DFT results

Formula  System  Theory  Remark  Result
amorphous InGaZnO4 of low density (4.75 g/cm³)  In atom (neighbours O at 2.12, 2.17, 2.21, 2.28 and 2.39 Å; H at 1.95 Å; nearest metal Ga at 3.07 Å; 1.95 Å from the defect) at an O vacancy holding two H (charge +1; as two H on metals; the missing O was bonded to 1 In and 3 Zn; nearest metals Zn at 1.8 Å, In at 2.0 Å, Zn at 2.1 Å, Zn at 3.0 Å and Zn at 3.1 Å)  DFT-r2SCAN  a learned potential made the glass; the structure isn't a minimum in HSE06; this form is never the stable one in HSE06  spin-up minus spin-down s-electron count in the atomic PAW sphere 0.007 electrons; p-electron spin moment of the atom within its PAW sphere 0.010 electrons; nd↑ − nd↓ in the atom's PAW sphere 0.004 electrons
amorphous gallium zinc oxide with an atomic Ga:Zn ratio of 5:1  O atom (neighbours Ga at 1.90 Å (which has 6 O), Ga at 1.93 Å (5 O), Ga at 2.10 Å (6 O), Zn at 2.13 Å (4 O); 2.58 Å from the defect) at interstitial H (charge 0; as H on metal; nearest metals Zn at 1.8 Å, Zn at 2.3 Å, Ga at 2.5 Å, Ga at 2.9 Å and Ga at 3.1 Å)  LAK on r2SCAN geometries  a learned potential made the glass; this form is never the stable one in HSE06  spin-up minus spin-down s-electron count in the atomic PAW sphere 0.002 electrons; p-electron spin moment of the atom within its PAW sphere 0.059 electrons